Computed values

Task: estimate the TPSSh result for Bi2SbAsS6Se2 (P1) (in the In2SbAsS6Se2 lattice).
Answer: calculated band gap 2.2 eV

Task: estimate the DD-RSH-CAM result for Rb2I3Br (C2/m) (in the K2I3Br lattice).
Answer: calculated band gap 4.2 eV

Task: estimate the DFT-LDA result for Sc2Ni9Ga (P4/mmm) (-1.2% biaxial strain in the (001) plane).
Answer: calculated band gap 0.0 eV

Task: estimate the r2SCAN0 result for CdZnGeSe4 (I-4) (-1.5% biaxial strain in the (001) plane).
Answer: calculated band gap 2.8 eV

Task: estimate the GW (G0W0@r2SCAN) result for Nb3SbO8F4 (Pmm2).
Answer: calculated band gap 3.8 eV

Q: What does evGW0@r2SCAN give for SnHg2SiP4 (Aem2)?
A: The calculated band gap is 0.6 eV.

Task: estimate the DFT (PBEsol) result for Pd6CoFe (P4/mmm) (external pressure of 7.5 GPa).
Answer: calculated band gap 0.0 eV

Q: What does mBJ give for chalcopyrite AlCuS2 (I-42d) (shear strain of +6.75% between the [100] and [001] directions)?
A: The calculated band gap is 2.4 eV.
Experiment gives unstrained AlCuS2 (chalcopyrite, I-42d) a band gap of 3.5 eV (298 K).